| crystal | space group | case | functional | result |
|---|---|---|---|---|
| Zr2B2S | #194 | - | r2SCAN+rVV10 | D_calc 6.00 g/cm3; signed distance to the hull of all other phases (positive above) 29 meV/atom; cohesive energy (E_coh) 6.91 eV atom⁻¹; Fermi-level density of states 0.13 per eV per atom |
| BiScO4 | #65 | - | DFT (r2SCAN) | magnetic moment per atom 0.00 Bohr magnetons per atom |
| MoFe2B4 | #71 | - | DFT (r2SCAN) | D_calc 7.11 g/cm3; signed distance to the hull of all other phases (positive above) 30 meV/atom; cohesive energy (E_coh) 5.99 eV atom⁻¹; Fermi-level density of states 0.31 per eV per atom |
| ordered Cs0.5Rb0.5Cl | #123 | - | hybrid DFT (HSE06) | computed minimum direct band gap 6.60 eV |
| LiIrGa2 | P4/mmm | - | DFT (r2SCAN) | D_calc 10.12 g/cm3; cohesive energy (E_coh) 3.98 eV atom⁻¹; Fermi-level density of states 0.259 per eV per atom |
| InSn2Br5 | I4/mcm | - | hybrid DFT (HSE06) | computed E_g 2.80 eV |
| LiPdAl2 | #225 | - | anisotropic Eliashberg theory in PBEsol | T_c obtained by solving the anisotropic Eliashberg equations 0.0 K |
| PtHf2Se3S3 | #156 | temperature: 300 | Boltzmann equation in PET-MAD, on a structure that the potential relaxed and DFT didn't | off-diagonal fraction κ_OD/κ_L at 300 K (phonon Boltzmann transport, MLFF) 1 %; four-phonon scattering fraction for heat-carrying phonons at 300 K (BTE, MLIP) 6 %; MFP below which phonons contribute 50% of κ_lat at 300 K (ML potential, BTE) 65.6 nm |